DFT results

Crystal & Symmetry & System & Theory & EA [eV] \\
\hline
Cd5Se3Te2 & I-4m2 & (100) surface, 6.6 Å film & LDA & 4.31 \\
rhombohedral SnCdPb2Te4 & R3m & (11-20) face, 11.2 Å film & vdW-DF-cx & 4.14 \\
rhombohedral SrBaCl4 & R-3m & (11-20) face, 7.5 Å film & GGA-PBEsol & 1.40 \\
PdSnS4 & P2/m & sheet, 2 layers & MS-B86bl & 5.13 \\
monoclinic TiZr2S3Se3 & Cm & atomically thin sheet, 1 layer & rVV10 & 5.55 \\
monoclinic CsSbF4 & C2 & (1 0 0) face, 3.8 Å film & r²SCAN & 2.28 \\
tetragonal CdBeSe2 & I-42d & (1 1 0) face, 4.0 Å film & HSEsol & 3.25 \\
monoclinic GaBiSe3 & P21/m & (1 1 0) face, 13.9 Å film & HSE & 4.53 \\